First-principles data

crystal, case, method, remark, result
"OH-covered m-HfO2(-111) (terminal hydroxyls: 2.3 nm⁻², bridging hydroxyls: 2.3 nm⁻²)", "reaction Ru(tmm)(CO)3 → RuC7H6O3* (in which the surface's O-H bond parts; Ru(tmm)(CO)3 = tricarbonyl(trimethylenemethane)ruthenium), 1.31 nm² cell", r2SCAN+rVV10, not checked against measurements, energy of the adsorbed products relative to the separated reactants -1.07 eV
amorphous Si3N4 with 4.3 NH2 and 4.3 NH per nm², "reaction N-H* + Ru(tmm)(CO)3 → N-Ru(CO)3(tmm·H)* (Ru(tmm)(CO)3 = tricarbonyl(trimethylenemethane)ruthenium) at a full inhibitor layer of phenol (bound by phenol → C6H5O* + H*; 1.7 per nm²), 1.16 nm² cell", HSE06-D3(BJ)//r2SCAN+rVV10, not checked against measurements; its edge-sharing tetrahedra may be unusually reactive; one patch of a glass that a learned potential made; the slab has a lower form, energy of the adsorbed products relative to the separated reactants 0.15 eV
bare Mo(110) surface, "reaction [C8H17O3P]H* + MoCl5 → [C8H17O3P]MoCl4* + HCl at a full inhibitor layer of octylphosphonic acid (bound by OctPO3H2 → PC8H18O3* + ½ H2; 5.9 per nm²), less one molecule per cell,, 1.54 nm² cell", r2SCAN+rVV10, not checked against measurements; the reference layer relaxed to a lower form, energy of the separated products relative to the separated reactants 0.02 eV
"NH2/H-terminated Si(100)-(2×1) (one of each per dimer, all NH2 on the same side of the dimer row)", "reaction Si-H* + Ru(tmm)(CO)3 → Si-Ru(CO)3(tmm·H)* (Ru(tmm)(CO)3 = tricarbonyl(trimethylenemethane)ruthenium), 1.18 nm² cell", rev-vdW-DF2//r2SCAN+rVV10, not checked against measurements, energy of the adsorbed products relative to the separated reactants -0.43 eV
bare Ru(0001), "reaction C6H17N2Si* → CH2* + C5H15N2Si* at a full inhibitor layer of bis(dimethylamino)dimethylsilane (bound by SiMe2(NMe2)2 → SiC6H17N2* + ½ H2; 1.9 per nm²), 1.57 nm² cell", optB88-vdW//r2SCAN+rVV10, r2SCAN+rVV10 missed its lab check on layers' densities and losses; the products may lie far above their lowest places, reaction energy to the adsorbed products -0.12 eV
a-SiO2 slab with 4.1 surface OH per nm², "reaction Co(CO)3(NO) → Co(CO)2(NO)* + CO at a full inhibitor layer of (dimethylamino)trimethylsilane (bound by SiMe3(NMe2) + H* → SiC3H9* + C2H7N; 2.8 per nm²), less one molecule per cell,, 1.45 nm² cell", HSE06-D3(BJ)//r2SCAN+rVV10, not checked against measurements; its electronic state is in doubt; one patch of a glass that a learned potential made; the slab has a lower form, energy of the adsorbed products relative to the separated reactants 0.68 eV; energy of the separated products relative to the separated reactants 0.82 eV
bare TiN(100), "reaction [C4H9S]* + AlHMe2 → Me* + [C4H9S]AlHMe (AlHMe2 = hydridodimethylaluminium) at a full inhibitor layer of butanethiol (bound by BuSH → C4H9S* + ½ H2; 5.6 per nm²), 1.78 nm² cell", rev-vdW-DF2//r2SCAN+rVV10, not checked against measurements; other bonds change too; the reference layer relaxed to a lower form, energy of the separated products relative to the separated reactants 1.16 eV
bare Cu(111) surface, "reaction Ru(tmm)(CO)3 → Ru(CO)3* + tmm* (Ru(tmm)(CO)3 = tricarbonyl(trimethylenemethane)ruthenium), 0.88 nm² cell", rev-vdW-DF2//r2SCAN+rVV10, not checked against measurements, energy of the adsorbed products relative to the separated reactants -0.92 eV
amorphous Al2O3 with 7.2 F per nm², "reaction HfCl4 → HfCl3* + Cl* at a full inhibitor layer of aniline (bound by aniline → aniline*; 0.9 per nm²), 1.11 nm² cell", r2SCAN+rVV10, not checked against measurements; in the adsorbed product the ligand only bridges to the surface; one patch of a glass that a learned potential made; the slab has a lower form, energy of the adsorbed products relative to the separated reactants -1.42 eV
bare W(110) surface, "reaction SiH3(NSi2H6) → SiH2(NSi2H6)* + H* at a full inhibitor layer of aniline (bound by aniline → C6H6N* + ½ H2; 2.7 per nm²), less one molecule per cell,, 1.48 nm² cell", optB88-vdW//r2SCAN+rVV10, not checked against measurements, energy of the adsorbed products relative to the separated reactants -3.73 eV
wurtzite CoO(0001) with 5.7 bridging OH per nm² (a model of cobalt's native oxide), "reaction [C4H9O3P]H* + Hf(NMe2)4 → [C4H9O3P]Hf(NMe2)3* + HNMe2 (Hf(NMe2)4 = tetrakis(dimethylamido)hafnium) at a full inhibitor layer of butylphosphonic acid (bound by BuPO3H2 → PC4H10O3* + H*; 2.8 per nm²), 1.40 nm² cell", optB88-vdW//r2SCAN+rVV10, "not checked against measurements; a chelated product may be lower; a surface atom is drawn up, over an unknown barrier; this method nearly closes the oxide's gap", energy of the adsorbed products relative to the separated reactants -2.75 eV; energy of the separated products relative to the separated reactants -1.90 eV
a-MoO3 with 4.1 OH/nm² (Mo native oxide model), "reaction O-H* + Ru(tmm)(CO)3 → O-Ru(CO)3(tmm·H)* (Ru(tmm)(CO)3 = tricarbonyl(trimethylenemethane)ruthenium) at a full inhibitor layer of aniline (bound by aniline + OH* → C6H6N* + H2O; 2.7 per nm²), less one molecule per cell,, 1.46 nm² cell", HSE06-D3(BJ)//r2SCAN+rVV10, not checked against measurements; a structure isn't fully relaxed; one patch of a glass that a learned potential made, energy of the adsorbed products relative to the separated reactants -0.49 eV
amorphous Ta2O5 with 4.7 OH per nm² after the reaction O-H* + Ru(EtCp)(dmpd) → O-Ru(EtCp)* + Hdmpd, "reaction Ru(EtCp)* + H2 → RuH* + EtCpH, 1.27 nm² cell", ωB97M-V//r2SCAN+rVV10, not checked against measurements; a structure isn't fully relaxed; one patch of a glass that a learned potential made; the precursor's own reaction is doubtful; the slab has a lower form, energy of the separated products relative to the separated reactants 3.98 eV
"AlN(0001), with NH2 on three in four of the top Al atoms and NH3 on the rest, carrying the product of Mo(C6H6)2 → Mo(C6H6)* + C6H6", "reaction Mo(C6H6)* + H2 → Mo(H2)* + C6H6 (with the co-reactant's H-H bond parted), 1.00 nm² cell", r2SCAN+rVV10, not checked against measurements; its electronic state is in doubt; the polar slab has an unscreened field; the precursor's own reaction is doubtful, energy of the separated products relative to the separated reactants 1.56 eV
"bare TaN(100), cubic phase, distorted", "reaction Mo(PhEt)2 → C16H19Mo* + H* (by C-H scission, on the surface's metal atoms; Mo(PhEt)2 = bis(ethylbenzene)molybdenum), 1.54 nm² cell", RPBE//r2SCAN+rVV10, not checked against measurements; a structure isn't fully relaxed; its electronic state is in doubt; the ideal slab's distortion is peculiar to this cell, energy of the adsorbed products relative to the separated reactants 0.28 eV
bare Co(0001) surface, "reaction RuCpEt(CO)2 → C9H9O2Ru* + H* (by C-H scission; RuCpEt(CO)2 = dicarbonyl(cyclopentadienyl)(ethyl)ruthenium), 0.84 nm² cell", optB88-vdW//r2SCAN+rVV10, not checked against measurements, energy of the adsorbed products relative to the separated reactants -1.83 eV